{"compound": "GaN", "system": "Be_Ga-Mn_Ga pair, charge +1, spin 1, about Cs symmetry, nucleus: Ga with 4 N at 1.93 to 2.02 Å, 3.2 Å from the atom with the most spin, mean of 2 alike", "method": "DD-PBE0 on HSE06 geometries", "remark": "the isotropic part lacks core polarization", "A_iso(⁶⁹Ga) [MHz]": 26.2, "b(⁶⁹Ga) (axial hf term, A∥ = a + 2b) [MHz]": 1.76}
{"compound": "amorphous oxide of Ga and Zn in the atomic ratio 1:1", "system": "O atom (bonded to 1 Ga and 3 Zn; 3.62 Å from the defect) at an O vacancy holding one H (charge +1; as H on metal; the missing O was bonded to 2 Ga and 1 Zn; nearest metals Zn at 1.9 Å, Ga at 2.0 Å, Ga at 3.1 Å, Zn at 3.3 Å and Zn at 3.5 Å)", "method": "r2SCAN", "remark": "such values missed their lab check; a learned potential made the glass", "NQCC C_Q for ¹⁷O [MHz]": 4.51, "electric field gradient asymmetry parameter": 0.56}
{"compound": "diffusive transport of cobalt along the Cu(111)/TiN(111) coincidence interface (TiN terminated by Ti)", "system": "4:3 coincidence cell, rotation angle 30°, TiN strained by -2.4% and -2.4%", "method": "PBEsol", "remark": "the same calculation in r2SCAN missed its lab check; an idealized interface", "E(substitutional Co) − E(most stable Co state there) [eV]": 0.00}
{"compound": "α-cristobalite SiO2(101) surface with 4.9 single silanol groups per nm²", "system": "band of the Hf-O stretch of OH bonded to Hf (mixed with the bend of OH bonded to Hf and Si; the 2nd highest in wavenumber of 3 such; one mode per cell) at the reacting site after the step O-Hf(C5H5)(OH)2* + H2O → O-Hf(OH)3* + CpH (earlier: HfCp(NMe2)3 binds at O-H and loses NMe2 as HNMe2, then H2O replaces the grafted group's NMe2 with OH, releasing HNMe2 (twice)), cell area 1.6 nm²", "method": "PBEsol", "remark": "the product may have lower forms", "average length of the stretching bonds [angstrom]": 1.989}
{"compound": "Cl adsorbed on clean Co(0001), coverage 4.8 nm⁻²", "system": "reaction 1/2 Cl2(g) → Cl(surface), 0.63 nm² surface cell", "method": "rev-vdW-DF2//r²SCAN+rVV10", "remark": "r2SCAN+rVV10 missed its lab check", "avg. reaction energy, zero to current coverage [eV]": -2.35, "mean ΔE_rxn from 1.6 nm⁻² up to this coverage [eV]": -2.35}
{"compound": "α-Al2O3", "system": "Au_i, charge 0, spin 1/2, about C1 symmetry, nucleus: Al with 5 O at 1.77 to 1.99 Å, 2.41 Å from the atom with the most spin", "method": "r²SCAN on HSE06 geometries", "remark": "this charge is never the stable one", "net spin within the atom's Voronoi cell [electrons]": 0.035}
{"compound": "cod* + O* → cyclo[CH2CH2CHCHCH2CHCHCH]* + OH* step on a Rh(100) slab", "system": "cod: 1,5-cyclooctadiene", "method": "RPBE//rev-vdW-DF2", "remark": "a lower path, on which other bonds change too, may exist", "transition-state energy relative to the separately adsorbed reactants [eV]": 1.21}
{"compound": "AlAs", "system": "Si_Al-H_i pair, charge 0, C3v symmetry, local vibrational mode: the 2nd highest of 2, a bend or wag of H across its bond to Si, 2-fold degenerate", "method": "r2SCAN", "harmonic frequency ω [1/cm]": 883, "harmonic vibrational frequency (64-site supercell, single k-point) [1/cm]": 897, "harmonic vibrational frequency of the deuterated defect (H → D) [1/cm]": 631}
{"compound": "a parallel bilayer of GaS sliding from AbbA BccB to AbbA CaaC stacking", "system": "sites lettered from the bottom, anions in capitals", "method": "optB86b-vdW", "remark": "not checked against measurements; this method probably binds layers somewhat too strongly", "interlayer binding energy [meV/Å^2]": 19.13, "sliding barrier ΔE [meV per unit cell]": 13.56, "interlayer sliding barrier per unit area [meV/Å^2]": 1.213}
{"compound": "OH- and H-passivated Si(100)-2×1 (one of each per dimer, OH lining one side of the row and H the other)", "system": "S atom (in O2S; bonded to 2 O) of reacted SO2 (inserted into a surface Si-Si bond), adsorbed at an areal density of 0.85/nm²", "method": "HSE06 ΔSCF on r²SCAN+rVV10 geometries", "remark": "its lab check passed, but had no case like this; the surface is metastable, as it has a lower form; other products may be lower; less sure, as electrons probably drifted into a level that the hole pulls down", "BE(S 2p3/2) relative to E_vac of the surface prior to adsorption (single-line experimental calibration) [eV]": 169.50}
{"compound": "ZrSiO4", "space_group": "I41/amd", "system": "vacancy of O next to a vacancy of Zr, charge 0", "method": "r2SCAN", "remark": "such values missed their lab check, which had only other elements", "initial-state shift in Zr 3d core-electron binding energy (ΔCEBE) from its perfect-crystal value, for a single atom 3.0 Å from the defect center [eV]": -0.09, "initial-state shift in Zr 3d core-electron binding energy (ΔCEBE) from its perfect-crystal value, for a single atom 3.6 Å from the defect center [eV]": -0.73, "initial-state shift in Zr 3d core-electron binding energy (ΔCEBE) from its perfect-crystal value, for a single atom 3.7 Å from the defect center [eV]": -0.40}
{"compound": "interstitial H near the interface of Al2O3 on In-terminated InP(001)", "system": "1.5 Å into the InP from interface 2, the lower cation-terminated (001) face of InP against Al2O3, bonded to 1 P at charge +1, bonded to 2 In at charge -1", "method": "r2SCAN", "remark": "one site in one model; one charge is only metastable; the same calculation in HSE06 missed its lab check", "(+1/0) charge transition level above the VBM of InP [eV]": 1.44, "(+1/-1) charge transition level above the VBM of InP [eV]": 1.34, "(0/-1) charge transition level above the VBM of InP [eV]": 1.24}
{"compound": "the reaction HI* → H* + I* on Al/Rh-terminated RhAl(110) precovered with 7.9 P per nm²", "system": "1.01 nm² cell", "method": "r²SCAN+rVV10//rev-vdW-DF2", "remark": "the same calculation in rev-vdW-DF2 missed its lab check on clean surfaces' barriers; the surface itself rearranges; the layer rearranges into a lower form than its reference; the layer has a lower arrangement that the search missed; the search may have missed a lower arrangement of the layer; the products may have a lower form, or attract; no saddle, as the path falls straight to the products; a reactant or product has no intact minimum", "height of the proposed path's energy maximum above the individually adsorbed products [eV]": 0.42}
{"compound": "hydroxylated β-Ga2O3(010) surface with 5.8 terminal and 5.8 bridging OH groups per nm²", "system": "O atom (in C2H6GaO; bonded to H and Ga, and to Ga of the surface; accepting an H bond from O) of the adsorbed product of the step O-GaEt2* + H2O → O-GaEt(OH)* + C2H6 (earlier: GaEt3 binds at O-H and loses Et as C2H6), adsorbed at an areal density of 0.73/nm²", "method": "HSE06 ΔSCF on r²SCAN+rVV10 geometries", "remark": "its lab check passed, but had no case like this; the product may have lower forms", "BE(O 1s) relative to E_vac of the surface prior to adsorption (single-line experimental calibration) [eV]": 537.24, "binding energy offset of the oxygen 1s photoemission peak from the substrate's own peak [eV]": 1.48}
{"compound": "amorphous oxide with a metal composition of In:Ga:Zn = 3:1:1", "system": "In atom (bonded to 6 O; 3.73 Å from the defect) at an O vacancy holding one H (charge +1; as H on metal; the missing O was bonded to 4 In; nearest metals In at 2.1 Å, In at 2.2 Å, In at 2.6 Å, In at 2.6 Å and In at 3.7 Å)", "method": "LAK on r²SCAN geometries", "remark": "such values missed their lab check, which had only other elements; a learned potential made the glass", "¹¹⁵In nuclear quadrupole coupling constant (C_Q) [MHz]": 160}
{"compound": "ferroelectric LiNbO3", "system": "Pd_Nb", "method": "r²SCAN with HSE06 band edges + a polaron self-interaction correction", "remark": "less sure for a partly filled d or f shell; a charge may not be stable; the host's gap is unsure", "(0/-) thermodynamic transition level above the valence band edge [eV]": 1.54, "(0/-) thermodynamic transition level below the conduction band edge [eV]": 3.49}
{"compound": "Ru at the coincidence interface of Ir(111) with N-terminated wurtzite AlN(000-1)", "system": "one solute atom per 0.77 nm², matched at 4:3 surface cells, rotated by 30°, AlN strained by 1% and 1%", "method": "r2SCAN", "remark": "not checked against measurements; an idealized interface, with no sites tried inside the AlN; the fracture surfaces are metastable", "surface segregation energy, substitutional solute in bulk Ir to the Ir fracture surface, negative if bound [eV]": -0.01}
{"compound": "ordered Hf0.5Zr0.5O2", "space_group": "Pc", "system": "W_Hf-Vac_Zr pair, polar orthorhombic phase, Hf and Zr in alternate (001) planes, charge -3, spin 1/2, about C1 symmetry, nucleus: O with 1 W at 1.77 Å and 1 Zr at 2.20 Å, 1.77 Å from the atom with the most spin", "method": "r²SCAN on HSE06 geometries", "remark": "in a test radical the isotropic part was over 25% off the all-electron value", "¹⁷O A_iso [MHz]": 2.27, "anisotropic ¹⁷O hyperfine coupling constant b (A∥ = a + 2b) [MHz]": -3.06}
{"compound": "amorphous oxide with a metal composition of In:Ga:Zn = 1:3:2", "system": "O atom (neighbours Ga at 1.88 Å (which has 4 O), Ga at 1.96 Å (5 O), In at 2.20 Å (5 O), Zn at 2.37 Å (5 O)), undefected host, quenched structure no. 5, broadening width 1 eV, energies corrected to reproduce the experimental peak in ZnO", "method": "LAK with a full core hole on r²SCAN geometries", "remark": "such values missed their lab check; a learned potential made the glass", "oxygen K-edge photoabsorption onset (defined by σ reaching 0.25 Mb) [eV]": 532.12, "O K-edge XAS centroid (528–548 eV) [eV]": 538.67, "1st peak energy in O K-XANES (of 3 peaks) [eV]": 533.6, "O K-edge XAS peak position (peak 2 of 3) [eV]": 536.3, "photon energy at the 3rd of 3 O K-edge absorption maxima [eV]": 540.7}
{"compound": "MgO", "system": "Ga_Mg-H_i pair, charge 0, atom: O with 1 Ga at 1.93 Å and 5 Mg at 2.14 to 2.20 Å, 1.9 Å from the defect", "method": "PBEsol ΔSCF on r²SCAN geometries", "remark": "such values missed their lab check", "ΔBE(O 1s) vs. defect-free bulk [eV]": 0.64}
{"compound": "reaction Sc(N(CH3)2)3* → Sc(CH3NCH2)(N(CH3)2)2* + H* on Al/Sc-terminated Al3Sc(111) precovered with 3.4 CH3CH(CH2)CH3 per nm²", "system": "surface cell area 2.03 nm²", "method": "RPBE//rev-vdW-DF2", "remark": "it binds differently on the clean surface", "ΔΔE_TS (covered − clean, each vs. gas phase) [eV]": 4.58}
{"compound": "4H-SiC", "system": "Sc at the Si position adjacent to vanadium at the Si position, 4H polytype, charge +1, spin 1/2, on the quasi-cubic site of Si and the quasi-cubic site of Si, about C1 symmetry, nucleus: C with 4 Si at 1.90 to 1.95 Å and 1 Sc at 2.94 Å, 3.17 Å from the atom with the most spin", "method": "HSE06", "smallest-magnitude principal value of the ¹³C hyperfine tensor [MHz]": 2.67, "principal ¹³C hyperfine coupling constant of intermediate magnitude [MHz]": 3.09, "A(¹³C) principal value (largest in magnitude) [MHz]": 12.6, "part of the ¹³C hyperfine constant a_iso due to core-electron spin polarization [MHz]": -3.42}
{"compound": "α-Ga2O3 (R-3c) with Ce on 1.56% of the Ga sites (6.5×10²⁰ cm⁻³)", "system": "periodic array of neutral dopants, at the undoped r2SCAN lattice, no spin-orbit coupling", "method": "LAK on r²SCAN geometries", "remark": "not checked against measurements; dopant states pin the Fermi level, so the carrier count is an estimate", "mean energy of the lowest minority-spin Ce f level in the conduction band (above the valence band edge) [eV]": 6.45, "bottom of the lowest minority-spin Ce f level in the conduction band (above the valence band edge) [eV]": 6.26, "top of the lowest minority-spin Ce f level in the conduction band (above the valence band edge) [eV]": 6.60, "filling of the lowest minority-spin Ce f level in the conduction band [%]": 0.0, "share on Ce of the lowest minority-spin Ce f level in the conduction band [%]": 82}
{"compound": "antipolar Pbca phase of Hf0.5Zr0.5O2 with Er substituted on 6.25% of the cation sites and 1.56% of the O sites vacant for charge compensation", "system": "ε_xx = ε_yy = +2% referred to the polar phase's (111) plane, this phase's own lowest-energy orientation, one SQS realization, Hf15Zr15Er2O63", "method": "r²SCAN+rVV10", "remark": "not checked against measurements", "energy relative to the polar orthorhombic Pca2_1 film [meV per formula unit]": -9.1}